Simulation summary

r²SCAN+rVV10 gives PbGd2Br2 (lead gadolinium bromide) (P-3m1, No. 164) an electron mass (in the ab plane) of 0.27 m_e and an electron mass (along c) of 0.96 m_e.
r2SCAN predicts that Ca2AlOsO6 (P21/c) has an electron mass (along b) of 0.87 m_e and an electron mass (along a) of 1.4 m_e.
r2SCAN predicts that ZrNbO4 (zirconium niobium oxide) (C2/m, No. 12) has an electron mass (along b) of 0.86 m_e, an electron mass (at 14° from the normal to the ab plane) of 1.7 m_e and an electron mass (at 14° from a) of 3.3 m_e.
r²SCAN+rVV10 gives NaCeBr4 (C2/m) an electron mass (along b) of 8.4 m_e.
r²SCAN+U gives Sr4FeOsO8 (strontium iron osmium oxide) (Cmmm, No. 65) an electron mass (along c) of 0.76 m_e and an electron mass (along a) of 38 m_e.
r²SCAN+rVV10 gives C13H9BrN2O2 (P21, No. 4) an electron mass (along b) of 5.1 m_e, an electron mass (at 6° from a) of 8.5 m_e and an electron mass (at 6° from the normal to the ab plane) of 23 m_e.
r²SCAN+rVV10 gives C18H12N2O4 (P-1, No. 2) an electron mass (at 10° from b) of 3.4 m_e, an electron mass (at 23° from the normal to the bc plane) of 8.0 m_e and an electron mass (at 5° from [10−1]) of 15 m_e.
r²SCAN+rVV10 predicts that CsAgTcBr6 (cesium silver technetium bromide) (P312, No. 149) has an electron mass (in the ab plane) of 4.5 m_e.
r2SCAN predicts that CaYAgSe3 (calcium yttrium silver selenide) (P21/m, No. 11) has an electron mass (at 4° from a) of 0.32 m_e, an electron mass (along b) of 0.34 m_e and an electron mass (at 4° from the normal to the ab plane) of 1.9 m_e.
r²SCAN+rVV10 predicts that C22H16N6O10Zn (P-1, No. 2) has an electron mass (at 13° from a) of 4.6 m_e, an electron mass (at 14° from the normal to the ab plane) of 8.9 m_e and an electron mass (at 23° from b) of 9.1 m_e.
r²SCAN+rVV10 predicts that KTlBeCl4 (potassium thallium beryllium chloride) (P21/m, No. 11) has an electron mass (along b) of 1.4 m_e, an electron mass (at 13° from [101]) of 2.4 m_e and an electron mass (at 8° from [10−1]) of 3.3 m_e.
r²SCAN+rVV10 predicts that Fr2GeS3 (C2/m, No. 12) has an electron mass (at 14° from [101]) of 1.0 m_e, an electron mass (at 8° from [10−1]) of 2.7 m_e and an electron mass (along b) of 3.2 m_e.
r²SCAN+rVV10 predicts that K3ReS4 (potassium rhenium sulfide) (Cmc21, No. 36) has an electron mass (along a) of 1.6 m_e, an electron mass (along b) of 1.7 m_e and an electron mass (along c) of 2.0 m_e.
r2SCAN gives SrCa2H6 (strontium calcium hydride) (Immm, No. 71) an electron mass (along b) of 0.54 m_e, an electron mass (along c) of 0.55 m_e and an electron mass (along a) of 0.56 m_e.
r²SCAN+rVV10 predicts that C13H15N3O2 (P-1, No. 2) has an electron mass (at 11° from [1−11]) of 16 m_e and an electron mass (at 9° from [011]) of 43 m_e.
r2SCAN predicts that Lu3TaO7 (lutetium tantalum oxide) (Pnma, No. 62) has an electron mass (along a) of 1.0 m_e, an electron mass (along b) of 19 m_e and an electron mass (along c) of 47 m_e.
r²SCAN+U predicts that Mn2PuO6 (manganese plutonium oxide) (Pnnm, No. 58) has an electron mass (along a) of 0.33 m_e, an electron mass (along b) of 1.4 m_e and an electron mass (along c) of 16 m_e.
r²SCAN+U+rVV10 gives C4H6FeO6 (P212121, No. 19) an electron mass (along b) of 6.2 m_e.
r2SCAN gives Cu12Mo3O36S5 (Pm, No. 6) an electron mass (along b) of 0.65 m_e.
r²SCAN+U predicts that CuMgFeF6 (copper magnesium iron fluoride) (P42nm, No. 102) has an electron mass (in the ab plane) of 9.4 m_e and an electron mass (along c) of 3.1 m_e.
r2SCAN gives InAlS3 (indium aluminum sulfide) (P61, No. 169) an electron mass (in the ab plane) of 0.76 m_e and an electron mass (along c) of 0.77 m_e.
r²SCAN+rVV10 predicts that CuC4NH3I (P-1) has an electron mass (at 5° from [1−1−1]) of 1.8 m_e, an electron mass (at 19° from the normal to the bc plane) of 7.0 m_e and an electron mass (at 4° from [01−1]) of 18 m_e.
r2SCAN predicts that Ba2InRuO6 (barium indium ruthenium oxide) (P-3m1, No. 164) has an electron mass (in the ab plane) of 3.9 m_e and an electron mass (along c) of 6.7 m_e.
r2SCAN gives Sr2GeAsN (P21/m, No. 11) an electron mass (along b) of 0.13 m_e, an electron mass (at 24° from the normal to the bc plane) of 0.45 m_e and an electron mass (at 24° from c) of 1.5 m_e.
r²SCAN+rVV10 predicts that Cs4Ho3ErSe8 (cesium holmium erbium selenide) (R-3m, No. 166) has an electron mass (in the ab plane) of 0.42 m_e and an electron mass (along c) of 0.55 m_e.
r²SCAN+rVV10 gives RbAuZrTe3 (rubidium gold zirconium telluride) (P21/m, No. 11) an electron mass (along b) of 0.27 m_e, an electron mass (at 9° from a) of 0.89 m_e and an electron mass (at 9° from the normal to the ab plane) of 2.6 m_e.
r²SCAN+U gives MnP4O12 (P21/c, No. 14) an electron mass (along b) of 1.3 m_e and an electron mass (along c) of 1.4 m_e.
r2SCAN gives YbReO3 (ytterbium rhenium oxide) (Pnma, No. 62) an electron mass (along c) of 0.98 m_e, an electron mass (along a) of 1.9 m_e and an electron mass (along b) of 3.3 m_e.
r²SCAN+U gives NiV3O8 (nickel vanadium oxide) (P1, No. 1) an electron mass (at 3° from a) of 2.5 m_e, an electron mass (at 14° from the normal to the ac plane) of 5.7 m_e and an electron mass (at 13° from c) of 14 m_e.
r2SCAN predicts that EuCO2Cl (C2/m, No. 12) has an electron mass (along b) of 6.7 m_e and an electron mass (at 3° from a) of 7.0 m_e.
r²SCAN+U predicts that TlCoCrF6 (thallium cobalt chromium fluoride) (Cm, No. 8) has an electron mass (along c) of 0.80 m_e.
r2SCAN gives ZnGeS3O12 (R3c, No. 161) an electron mass (in the ab plane) of 0.56 m_e and an electron mass (along c) of 0.36 m_e.